First-principles data

rhombohedral GaIn2N5Sc2 (R3m, no. 160); PET-OMat-S+D3(BJ) (machine-learned potential); bulk modulus: 188 GPa
trigonal C2PbSi (P3m1, no. 156); PET-MAD-S 1.6 (machine-learned potential); elastic constant C44: 71.15 GPa; Poisson's ratio (Hill average): 0.245; longitudinal speed of sound in a polycrystal: 5.919 km/s; transverse speed of sound in a polycrystal: 3.442 km/s; elastic Debye temperature: 469.7 K